- reaction MoO(Cp)* → MoO* + (Cp)* on Mo(321): r2SCAN+rVV10//rev-vdW-DF2 (remark: the same calculation in rev-vdW-DF2 missed its lab check) activation energy (Ea) relative to the adsorbed reactant state 0.44 eV